Q: What does DFT-r2SCAN give for Rh4Co4W (Cm, No. 8)?
A: The mean distance from Rh to its 12 nearest neighbours is 2.639 Å and the mean distance from Co to its 12 nearest neighbours is 2.629 Å.

Q: What does DFT-r2SCAN give for the (11-20) surface plane of SrHOCl (P63mc, No. 186) (8.2 Å thick film)?
A: The surface energy is 0.5 J/m².

Q: What does rev-vdW-DF2 give for an ultrathin sheet of Co2TaTe3 (P21/m, No. 11) (number of layers: 2)?
A: The magnetic moment is 0.2 μB per atom.

Q: What does HISS give for the (100) surface plane of rubidium copper trichloride (I4/mmm, No. 139) (13.6 Å thick film)?
A: The ionization energy is 7.0 eV.

Task: estimate the DFT-PBEsol result for the (110) surface plane of Zn2ScBa (P4/mmm, No. 123) (5.0 Å thick film).
Answer: density of states within about 0.2 eV of the Fermi level 1.052 states/eV per atom

Q: What does DFT-PBEsol give for a neutral Sc-on-Mg antisite in MgLa5Sc2 (I4mm) (32-atom cell)?
A: The mean outward shift of the defect site's first shell of neighbours is -0.015 Å and the largest shift of a host atom is 0.037 Å.

Q: What does optB88-vdW give for the (11-20) surface plane of TiZr2HfN4 (P-6m2, No. 187) (6.2 Å thick film) (remark: doubtful: it includes the strain energy of another functional's geometry)?
A: The surface energy is 2.7 J/m².

Task: estimate the LAK result for a neutral vacant Ta site in TiTa2Sr3O9 (P-3m1, No. 164) (30-atom supercell).
Answer: density of states within about 0.4 eV of the Fermi level 0.392 states/eV per atom

Q: What does DFT-PBEsol give for substitutional Ti on the Mg site in magnesium orthogermanate (I41/amd, No. 141) (1 of 8 replaced) (remark: doubtful)?
A: The substitution energy is 1.4 eV.

Q: What does DFT-PBEsol give for substitutional Cd on the Mg site (site 2 of 3) in Sn3GaMg4Ba2 (C222, No. 21) (1 of 12 replaced)?
A: The density of states within about 0.4 eV of the Fermi level is 0.349 states/eV per atom.

Task: estimate the TASK result for Ba2SrIn2P4 (C2/m).
Answer: theoretical band gap 1.2 eV

Task: estimate the DFT-HSE06 result for the (010) surface plane of InTi5 (Amm2, No. 38) (4.4 Å thick film).
Answer: work function 3.4 eV